Simulation summary

When the (101) alpha-tellurium(IV) oxide surface (terminated by Te over O) is calculated with r2SCAN, the calculated band gap at the surface is 3.09 eV.